Computed values

At the DFT-PBEsol level, Al4N3Sb [Pmm2, orthorhombic] shows a volume of 13.4 Å³ per atom.
At the DFT-PBEsol level, HfTaSi [Fmmm] shows a volume of 16.8 Å³ per atom.
At the DFT-HSE06 level, Sb2Te5 [Fdd2, orthorhombic] shows a volume of 46.2 Å³ per atom.
According to DFT-PBEsol, Al5As3Se3 [Pmm2, orthorhombic] has a volume of 23.8 Å³ per atom.